{"compound": "CoCuInNb", "space_group": "F4̄3m", "method": "HSE06", "calculated smallest direct gap [eV]": 1.058}
{"compound": "Cd₅S₄Te(100)", "space_group": "I4̄m2", "system": "film 6.3 angstroms in thickness", "expt.": "CdS0.8Te0.2 (alloy, wurtzite, P63mc): optical gap 2.0 eV (film, direct allowed transition, optical transmission)", "method": "HSE06", "calculated smallest direct gap [eV]": 1.889}
{"compound": "AlGa₂InO₆(112̄0)", "space_group": "R3̄", "system": "film 10.3 angstroms in thickness", "method": "HSE06", "calculated smallest direct gap [eV]": 3.864}
{"compound": "Li₂O₃Sn(100)", "space_group": "Cmc2₁", "system": "film 5.0 angstroms in thickness", "method": "optB88-vdW", "calculated smallest direct gap [eV]": 2.675}
{"compound": "Ag₂GeHgS₃Te(010)", "space_group": "Cm", "system": "film 4.0 angstroms in thickness", "method": "PBEsol", "calculated smallest direct gap [eV]": 1.638}
{"compound": "Si₃Sn", "space_group": "Imm2", "method": "N12-SX", "calculated smallest direct gap [eV]": 0.978}
{"compound": "Cs3AuGe4", "space_group": "Pmmn", "system": "(100) surface, 7.1 Å film", "method": "HSE06", "calculated smallest direct gap [eV]": 1.147}
{"compound": "Br₆Hg₂KNa(112̄0)", "space_group": "R3̄", "system": "film 10.7 angstroms in thickness", "method": "HSE12+SOC", "calculated smallest direct gap [eV]": 4.004}